Computed values

Q: What does r2SCAN give for TiNb2B2 [P4/mbm]?
A: The absorption of a small sphere in water (400 to 700 nm) is 13 μm²/μm³ and the absorption of a small sphere in water (700 to 1350 nm) is 5.6 μm²/μm³.

Task: estimate the r2SCAN result for Sr2ZnRhO6 [I4/m].
Answer: formation energy -1.90 eV per atom

Q: What does r2SCAN give for SrAuZn$_{2}$Ga [Imm2]?
A: The states at the Fermi level per eV per atom of its element (Sr 4d) is 0.81, the states at the Fermi level per eV per atom of its element (Au 5d) is 0.095, the states at the Fermi level per eV per atom of its element (Zn 3d) is 0.010, the states at the Fermi level per eV per atom of its element (Ga 4s) is 0.053 and the states at the Fermi level per eV per atom of its element (Ga 4p) is 0.72.

Task: estimate the r2SCAN result for Rh2AuGe4 [R-3m].
Answer: colour CIELAB (L*) 77, colour CIELAB (a*) 1, colour CIELAB (b*) -2 and colour CIELAB (C*) 2

Task: estimate the r2SCAN result for Sr$_{2}$Pd$_{3}$PtGe$_{4}$ [P-4m2].
Answer: electrons per atom (filled shells, Ge 4p) 3.0 and band centre from the Fermi level (filled shells, Ge 4p) -3.18 eV

Q: What does r2SCAN give for Pt$_{2}$NiAl [I4/mmm]?
A: The log moment slope with log volume is 1.35 and the hydrostatic bulk modulus is 220 GPa.

Task: estimate the r2SCAN result for Pt$_{2}$Zn [Pnma].
Answer: unscreened plasma energy of free electrons 3.87 eV, least unscreened plasma energy over polarisations 3.39 eV, lowest plasmon 22.95 eV, plasmonic quality −ε1/ε2 at 633 nm 0.42, sunlight absorbed by an opaque piece 33 % and daylight through a 10 nm film 18 %

Q: What does r2SCAN give for Ca2TeF2 [I4/mmm]?
A: The nearest neighbours (Ca–F) is 2.34 Å and the nearest neighbours (Ca–Te) is 3.36 Å.

Task: estimate the r²SCAN+rVV10 result for Na$_{4}$Au$_{2}$BiSb [Amm2].
Answer: quadrupole coupling size (Sb) 195 MHz and highest NQR line (Sb) 57.7 MHz

Task: estimate the r²SCAN+U result for CuRhAsO6 [Cc] (remark: Some of its fitted couplings may be false, so none of these values can be relied on).
Answer: Neel temperature 272 K, mean field temperature 406 K and Curie Weiss temperature 123 K

Q: What does r²SCAN+rVV10 give for Cs$_{2}$Cu$_{2}$ZrS$_{4}$ [C222]?
A: The mean Bader charge (Cs) is 0.80 e, the mean Bader charge (Cu) is 0.42 e, the mean Bader charge (Zr) is 1.92 e and the mean Bader charge (S) is -1.09 e.

Task: estimate the r2SCAN result for Ca$_{3}$In$_{2}$Ga$_{9}$ [Immm].
Answer: mean Bader basin volume (Ca) 14.7 Å³, mean Bader basin volume (In) 24.9 Å³ and mean Bader basin volume (Ga) 22.3 Å³

Task: estimate the r2SCAN result for TiNbFe4 [P-3m1] (remark: metallic, and in good metals electrons carry most of the heat).
Answer: bulk over shear modulus 1.70, longitudinal sound speed 6.08 km/s, transverse sound speed 3.49 km/s, mean sound speed 3.88 km/s, Debye temperature 485 K and minimum lattice thermal conductivity 1.3 W/(m K)

Q: What does r²SCAN+U+rVV10 give for CsMgVCl6 [C2]?
A: The site moments (V) is 1.75 μB.

Task: estimate the r²SCAN+rVV10 result for C$_{12}$H$_{14}$N$_{4}$O$_{4}$Zn [C2/c].
Answer: gap slope with pressure -63.6 meV/GPa, calculated gap slope with log volume 1.06 eV, calculated least direct gap slope with log volume 0.95 eV and hydrostatic bulk modulus 16.6 GPa

Q: What does r2SCAN give for Sc$_{4}$Mo$_{2}$Ga$_{3}$C$_{3}$ [C2/c]?
A: The states at the Fermi level is 0.38 per eV per atom.